crystal, symmetry, system, method, remark, isotropic hyperfine constant a(²⁹Si) [MHz], silicon-29 dipolar hyperfine coupling constant (A∥ − A_iso)/2 [MHz]
3C-SiC, -, "Si self-interstitial, 3C polytype, charge +1, spin 1/2, about Cs symmetry, nucleus: Si with 3 C at 1.75 to 1.95 Å and 4 Si at 2.14 to 2.48 Å, part of the defect and with the most spin", PBEsol on HSE06 geometries, this charge is never the stable one; the state is in doubt; the isotropic part lacks core polarization, -441, -38.9
sinoite (Si₂N₂O), -, "complex formed by a N-on-O antisite and interstitial H, charge -1, spin 1/2, about Cs symmetry, nucleus: Si with 4 N at 1.70 to 1.82 Å, with the most spin, mean of 2 alike", r²SCAN on HSE06 geometries, this charge is never the stable one; the isotropic part lacks core polarization, -100, -18.6
zircon-type HfSiO₄, -, "missing Hf atom, charge +2, spin 1, about C2 symmetry, nucleus: Si with 4 O at 1.60 to 1.70 Å, 1.7 Å from the atom with the most spin, mean of 2 alike", PBEsol on HSE06 geometries, the state is in doubt; the isotropic part lacks core polarization, 14.2, -0.41
diamond cubic Si, -, "complex formed by Al at a substitutional site and Zn at a substitutional site, charge 0, spin 1/2, about Cs symmetry, nucleus: Si with 3 Si at 2.32 to 2.37 Å and 1 Zn at 2.39 Å, with the most spin, mean of 2 alike", DD-PBE0 on HSE06 geometries, the cell is far too small for this state; the isotropic part lacks core polarization, -26.7, -13.7
beta-Si₃N₄, No. 176, "complex formed by a substitutional Ti impurity at the Si site and a missing N atom, charge -3, spin 1, on the N site with 3 Si at a mean 1.74 Å, about Cs symmetry, nucleus: Si with 4 N at 1.67 to 1.77 Å, 2.95 Å from the atom with the most spin, mean of 2 alike", r²SCAN on HSE06 geometries, the ground state is unsure; the isotropic part lacks core polarization, -9.96, 0.56
alpha-quartz SiO₂, -, "complex formed by a substitutional As impurity at the Si site and a substitutional B impurity at the Si site, charge +1, spin 1/2, about C1 symmetry, nucleus: Si with 4 O at 1.59 to 1.70 Å, 1.7 Å from the atom with the most spin", HSE06 hybrid DFT, "HSE06, which gave the structure, may spread the hole too far; the isotropic part lacks core polarization", 18.7, -0.67
zinc blende SiGe, -, "complex formed by a substitutional P impurity at the Ge site and a missing Si atom, an ordered alloy, charge -2, spin 1/2, about Cs symmetry, nucleus: Si with 4 Ge at 2.41 to 2.47 Å, 2.47 Å from the atom with the most spin, mean of 2 alike", r²SCAN on HSE06 geometries, the isotropic part lacks core polarization, -61.7, -7.21